Calculated properties

We ran r2SCAN+U on Ca3Mn2V3O12 [Ia-3d] and found that its relative change in magnetic moment per unit volumetric strain, (dM/M)/(dV/V) is 0.00 and its bulk modulus of elasticity is 115 GPa. When rhombohedral RbPaAs2 [#166] is calculated with r2SCAN+rVV10, the electron eff. mass (ab plane) is 11 m₀ and the effective electron mass in the c direction is 4.5 m₀.